Calculated properties

GGA-PBEsol predicts that SrYPd4Ga2 in P-6m2 (wavelength: 800, thickness: 10) has a b* component in CIE L*a*b* color space of 5, a chroma of 9, a solar-weighted absorptance of a planar surface of 37 %, a daylight transmittance at a film thickness of 10 nm of 45 %, a hyperbolic bandwidth of 0.00 eV and a difference in reflectivity between polarization directions at a wavelength of 800 nm of 43 points.